With r2SCAN+rVV10, we obtain for a tetragonal MoO8Pb2W(101) slab (space group I-4) a surface energy σ of 0.5 J m-2.